| Compound | System | Functional | Remark | Result |
|---|---|---|---|---|
| a bilayer of α-In2Se3-type Al2Se3 (fourfold side down) on α-In2Se3-type Al2Se3 (fourfold side up) sliding from AcBbA BaAcB to AcBbA CbBaC stacking | sites lettered from the bottom, anions in capitals | DFT-LDA | not checked against measurements | unit-cell parameter frozen at the single-layer value 3.711 Å; peak interlayer shear stress (out of AcBbA CbBaC stacking) 271 MPa |
| a bilayer of ZrSSe (Se-Zr-S from the bottom) on HfSe2 sliding from AbC AcB to AbC BaC stacking | sites lettered from the bottom, anions in capitals, strained to a common lattice | r2SCAN+rVV10 | not checked against measurements | lattice parameter 3.741 Å; biaxial strain ε applied to the HfSe2 layer -0.20 %; ε_biax of the ZrSSe (Se-Zr-S from the bottom) layer 0.21 %; magnitude of the electrostatic potential drop across a lone ZrSSe layer on this lattice 0.076 V; change in the electrostatic potential step (top vacuum minus bottom vacuum) -132.2 mV; switchable 2D polarisation (half the magnitude of the change in vertical dipole per unit area) 0.585 pC/m |